| compound | symmetry | functional | α_L (directional mean, 300 K, PBEsol) [ppm/°C] | mean linear CTE (300–1000 K, PBEsol) [ppm/°C] | PBEsol Grüneisen parameter γ at 300 K | (∂P/∂T)_V at 300 K from PBEsol [MPa/K] |
|---|---|---|---|---|---|---|
| Sc₂WAl₃ | R3̄m | PBEsol, quasi-harmonic to first order | 9.0 | 9.8 | 1.45 | 3.10 |